Computed values

formula  space group  system  method  Curie temperature by the fit to orders [K]
CoMnIn2O6  P21/c  transition: Curie  r2SCAN+U fit to orders, Monte Carlo  101
Ac$_{2}$MnNiO$_{6}$  R$\bar{3}$  -  r2SCAN+U fit to orders, Monte Carlo  331